When a neutral Mg interstitial in MgCd4ZnSe6 (Cm) (36-atom cell, from the pure elements) is calculated with DFT-PBEsol, the defect formation enthalpy ΔH_f is 0.35 eV.
We ran DFT-PBEsol on AlGaS3(0 0 1) surface (C2/m) (20.6 Å slab) and found that its electron affinity χ is 5.21 eV.
We ran DFT-PBEsol on Bi2RuSr (C2/m) (remark: doubtful) and found that its density of states within about 0.4 eV of the Fermi energy is 0.426 states/eV per atom.
We ran DFT (LDA) on Mg2Na2SbAs(1 1 0) surface (Pmma) (4.5 Å slab) (remark: doubtful: it includes the strain energy of another functional's geometry) and found that its surface energy σ is 0.57 J/m^2.
We ran TPSS on NbHf2CN2 (P3m1) and found that its density of states within about 0.4 eV of the Fermi energy is 0.291 states/eV per atom.
We ran DFT-PBE on Sb8Te3Se3 (C2/m) and found that its calculated density is 6.054 g/cc, its nearest-neighbor distance averaged over all atoms is 2.931 angstrom, its a is 27.86 angstrom, its unit-cell edge length b is 4.270 angstrom, its unit cell dimension c is 7.378 angstrom and its cell angle beta (conventional cell) is 94.89 °.
When Sb on the Se site (SbSe) (next to 1 Hg and 3 Mg) in HgMgSe2 (P3m1) (with 12.5% antimony) is calculated with PBE0 (remark: doubtful: the moment doesn't fit the electron count, so bands are partly filled on this k-mesh), the theoretical maximum gap around the Fermi energy is 0.321 eV, the theoretical E_gap (HOMO-LUMO) is 0.000 eV, the total magnetization of the cell is 0.745 μ_B and the max. atomic spin moment m_s is 0.246 μ_B.
We ran DFT (r2SCAN) on a neutral O vacancy (3-fold site) in PbGeO4 (Cmmm) (24-atom cell, from the pure elements) (remark: doubtful: it includes the strain energy of another functional's geometry) and found that its defect formation enthalpy ΔH_f is 2.18 eV.